Calculated properties

Ta₃SbSe₁₀ (P4mm); PBEsol; volume: 42.7 Å³ per atom
MgCdZnS₃ (P3m1); PBE; bulk modulus: 58 GPa